Simulation summary

| Compound | System | Theory | Remark | Result |
|---|---|---|---|---|
| metathesis reaction Ta(CH₃)₃Cl₂ + SiH₂Cl₂ → Ta(CH₃)₂Cl₃ + SiH₂ClCH₃ in the gas phase | - | ωB97M-V//ωB97X-D3(BJ) | - | ratio of the Eckart tunneling-corrected to the uncorrected rate constant for the highest TS at 100 °C 1; ratio of the Eckart tunneling-corrected to the uncorrected rate constant for the highest TS at 200 °C 1; ratio of the Eckart tunneling-corrected to the uncorrected rate constant for the highest TS at 300 °C 1; ratio of the Eckart tunneling-corrected to the uncorrected rate constant for the highest TS at 400 °C 1 |
| gas-phase ligand exchange Rh(C2H4)2(acac) + AlH3 → RhH(C2H4)2 + AlH2(acac) | acac: acetylacetonate | ωB97M-V//ωB97X-D3(BJ) | - | ratio of the Eckart tunneling-corrected to the uncorrected rate constant for the highest TS at 100 °C 1; ratio of the Eckart tunneling-corrected to the uncorrected rate constant for the highest TS at 200 °C 1; ratio of the Eckart tunneling-corrected to the uncorrected rate constant for the highest TS at 300 °C 1; ratio of the Eckart tunneling-corrected to the uncorrected rate constant for the highest TS at 400 °C 1 |
| the gas-phase protolysis SiH(CH3)3 + HCl → SiCl(CH3)3 + H2 | - | ωB97M-V//ωB97X-D3(BJ) | - | ratio of the Eckart tunneling-corrected to the uncorrected rate constant for the highest TS at 100 °C 1.3; ratio of the Eckart tunneling-corrected to the uncorrected rate constant for the highest TS at 200 °C 1.2; ratio of the Eckart tunneling-corrected to the uncorrected rate constant for the highest TS at 300 °C 1.1; ratio of the Eckart tunneling-corrected to the uncorrected rate constant for the highest TS at 400 °C 1.1 |
| gas-phase reaction CH3CH2SH + Si(OCH3)(OSiH3)3 → CH3OH + Si(OSiH3)3(SCH2CH3) | second reactant: a molecular model of a methoxy group; surface modeled: silica | ωB97M-V//ωB97X-D3(BJ) | - | ratio of the Eckart tunneling-corrected to the uncorrected rate constant for the highest TS at 100 °C 1.4; ratio of the Eckart tunneling-corrected to the uncorrected rate constant for the highest TS at 200 °C 1.3; ratio of the Eckart tunneling-corrected to the uncorrected rate constant for the highest TS at 300 °C 1.2; ratio of the Eckart tunneling-corrected to the uncorrected rate constant for the highest TS at 400 °C 1.1 |
| metathesis reaction CrO₂Cl₂ + Zn(C₂H₅)₂ → CrO₂(C₂H₅)Cl + Zn(C₂H₅)Cl in the gas phase | - | ωB97M-V//ωB97X-D3(BJ) | - | ratio of the Eckart tunneling-corrected to the uncorrected rate constant for the highest TS at 100 °C 1; ratio of the Eckart tunneling-corrected to the uncorrected rate constant for the highest TS at 200 °C 1; ratio of the Eckart tunneling-corrected to the uncorrected rate constant for the highest TS at 300 °C 1; ratio of the Eckart tunneling-corrected to the uncorrected rate constant for the highest TS at 400 °C 1 |
| gas-phase reaction H2O + SiH(OSiH3)3 → H2 + Si(OH)(OSiH3)3 | second reactant: a molecular model of a hydride; surface modeled: silica | ωB97M-V//ωB97X-D3(BJ) | - | ratio of the Eckart tunneling-corrected to the uncorrected rate constant for the highest TS at 100 °C 3.1; ratio of the Eckart tunneling-corrected to the uncorrected rate constant for the highest TS at 200 °C 1.9; ratio of the Eckart tunneling-corrected to the uncorrected rate constant for the highest TS at 300 °C 1.5; ratio of the Eckart tunneling-corrected to the uncorrected rate constant for the highest TS at 400 °C 1.4 |
| the gas-phase ligand exchange Rh(cod)Cp + AlH3 → RhH(cod) + AlH2Cp | cod: 1,5-cyclooctadiene | ωB97M-V//ωB97X-D3(BJ) | - | ratio of the Eckart tunneling-corrected to the uncorrected rate constant for the highest TS at 100 °C 1; ratio of the Eckart tunneling-corrected to the uncorrected rate constant for the highest TS at 200 °C 1; ratio of the Eckart tunneling-corrected to the uncorrected rate constant for the highest TS at 300 °C 1; ratio of the Eckart tunneling-corrected to the uncorrected rate constant for the highest TS at 400 °C 1 |
| gas-phase reaction H2O + SiH(NH2)3 → H2 + Si(OH)(NH2)3 | second reactant: a molecular model of a hydride on nitride; surface modeled: silicon nitride | ωB97M-V//ωB97X-D3(BJ) | - | ratio of the Eckart tunneling-corrected to the uncorrected rate constant for the highest TS at 100 °C 2; ratio of the Eckart tunneling-corrected to the uncorrected rate constant for the highest TS at 200 °C 1.5; ratio of the Eckart tunneling-corrected to the uncorrected rate constant for the highest TS at 300 °C 1.3; ratio of the Eckart tunneling-corrected to the uncorrected rate constant for the highest TS at 400 °C 1.2 |
| gas-phase protolysis MoOCl4 + (CH3)2NNH2 → MoO(CH3N(CH3)NH)Cl3 + HCl | - | ωB97M-V//ωB97X-D3(BJ) | - | ratio of the Eckart tunneling-corrected to the uncorrected rate constant for the highest TS at 100 °C 1; ratio of the Eckart tunneling-corrected to the uncorrected rate constant for the highest TS at 200 °C 1; ratio of the Eckart tunneling-corrected to the uncorrected rate constant for the highest TS at 300 °C 1; ratio of the Eckart tunneling-corrected to the uncorrected rate constant for the highest TS at 400 °C 1 |
| gas-phase reaction Ru(C6H6) + Si(NH2)4 → RuH(NHSi(NH2)3)(C6H6) | second reactant: a molecular model of an amino group; surface modeled: silicon nitride | ωB97M-V//ωB97X-D3(BJ) (ωB97X-V for some structures) | another of the model's groups binds in the highest saddle, which may lie too low | ratio of the Eckart tunneling-corrected to the uncorrected rate constant at 100 °C (highest TS, singlet pathway) 1; ratio of the Eckart tunneling-corrected to the uncorrected rate constant at 200 °C (highest TS, singlet pathway) 1; ratio of the Eckart tunneling-corrected to the uncorrected rate constant at 300 °C (highest TS, singlet pathway) 1; ratio of the Eckart tunneling-corrected to the uncorrected rate constant at 400 °C (highest TS, singlet pathway) 1 |
| gas-phase reaction Ru(EtCp)(dmpd) + Si(NH2)4 → Ru(NHSi(NH2)3)(EtCp) + Hdmpd | second reactant: a molecular model of an amino group; surface modeled: silicon nitride; Hdmpd: 2,4-dimethyl-1,3-pentadiene, dmpd: 2,4-dimethylpentadienyl | ωB97M-V//ωB97X-D3(BJ) | - | ratio of the Eckart tunneling-corrected to the uncorrected rate constant for the highest TS at 100 °C 1; ratio of the Eckart tunneling-corrected to the uncorrected rate constant for the highest TS at 200 °C 1; ratio of the Eckart tunneling-corrected to the uncorrected rate constant for the highest TS at 300 °C 1; ratio of the Eckart tunneling-corrected to the uncorrected rate constant for the highest TS at 400 °C 1 |
| gas-phase reaction WF6 + Si(OH)(CH3)(OSiH3)2 → W(OSi(CH3)(OSiH3)2)F5 + HF | second reactant: a molecular model of a silanol beside a methyl; surface modeled: a low-k organosilicate | ωB97M-V//ωB97X-D3(BJ) | - | ratio of the Eckart tunneling-corrected to the uncorrected rate constant for the highest TS at 100 °C 1.1; ratio of the Eckart tunneling-corrected to the uncorrected rate constant for the highest TS at 200 °C 1.1; ratio of the Eckart tunneling-corrected to the uncorrected rate constant for the highest TS at 300 °C 1; ratio of the Eckart tunneling-corrected to the uncorrected rate constant for the highest TS at 400 °C 1 |